the study of a defect in DD-RSH-CAM (with r2SCAN's lattice and size correction) predicts that a substitutional Al impurity at the Be site (AlBe) in BeLi3Na3S4 (space group P6_3mc, #186) has a DD-RSH-CAM donor ionization energy of 0.97 eV, a DD-RSH-CAM acceptor transition level of the defect relative to the valence band maximum of 4.75 eV and a distance of the deepest charge transition level from the closer band edge, calculated with DD-RSH-CAM of 0.97 eV.

r2SCAN+rVV10 predicts that Bi8GdGe7SbTe19 (space group Cm, #8) has a mean atomic volume of 32 Å³/atom.

r²SCAN gives the Ga3Sc(0001) surface (space group P6_3/mmc, #194) a γ_surf of 1.0 J m⁻².

r²SCAN gives AcO4Ta (space group I4_1/a, #88) a density ρ of 8.54 g cm⁻³ and a cohesive energy (E_coh) of 7.28 eV per atom.

r2SCAN+U gives Cu2O11Ti5 (space group P1, #1) (spin-paired calculation) a density ρ of 3.86 g cm⁻³.

r²SCAN gives EuHf6O16W (space group P1, #1) a mean atomic volume of 12 Å³/atom.

r²SCAN predicts that PdSnTh (space group F-43m, #216) has a density ρ of 9.74 g cm⁻³, a formation energy ΔE_cp relative to the most competing phases of -117 meV/atom and a cohesive energy (E_coh) of 5.37 eV per atom.

r2SCAN+rVV10 predicts that Li2Sn3O7 (space group C2) has a G of 67 GPa and a Young modulus of 171 GPa.

r²SCAN gives Ir2ZnSi (space group Fm-3m) a B_0 of 270 GPa.

HSE06 gives AlAsSZn (space group Cc, #9) a calculated VBM–CBM gap of 2.8 eV.

a constant relaxation time in r2SCAN with spin-orbit coupling gives As2BaLi4 (space group R-3m, #166) (temperature: 300, doping: 20) a thermopower at 300 K for electron doping of 10²⁰ cm⁻³ within the constant scattering time approximation of -132 uV/K and a thermopower at 300 K for hole doping of 10²⁰ cm⁻³ within the constant scattering time approximation of 117 uV/K.

PBEsol gives C15Ca2Th2Y8 (space group P2/m, #10) a calculated VBM–CBM gap of 0.0 eV.